First-principles data

LAK predicts that intermetallic Ti2W5 (Fmmm, no. 69) has a DOS within ~0.2 eV of EF of 0.753 states/eV per atom.

WC gives the barium titanium telluride Ba2TiTe4 (I4/mmm, no. 139) (remark: doubtful) a DOS within ~0.2 eV of EF of 0.189 states/eV per atom.

GGA-PBEsol gives the tungsten chromium nitride WCr3N4 (P-6m2, no. 187) ((11-20) plane strained biaxially by -0.8%) (remark: doubtful) a DOS within ~0.2 eV of EF of 0.661 states/eV per atom.

GGA-PBEsol gives niobium phosphide (NbP) (P-6m2, no. 187) a DOS within ~0.2 eV of EF of 0.255 states/eV per atom.

optB88-vdW gives C1 Ge3 Si3 Sn1 (Pm, no. 6) ((001) plane strained biaxially by +3%) a DOS within ~0.2 eV of EF of 0.139 states/eV per atom.

GGA-PBEsol gives the niobium molybdenum telluride NbMoTe4 (P-6m2, no. 187) a DOS within ~0.2 eV of EF of 0.543 states/eV per atom.

rSCAN gives Fe2 Se1 Te1 (P-6m2, no. 187) a DOS within ~0.2 eV of EF of 0.823 states/eV per atom, a spin polarization ratio near the Fermi energy of -43.00 % and a largest local spin magnetic moment μ_spin of 2.349 μ_B.

optB88-vdW gives the palladium nickel silicide PdNiSi2 (P2_1, no. 4) (ε_[001] = -2.25%, uniaxial) a DOS within ~0.2 eV of EF of 0.317 states/eV per atom.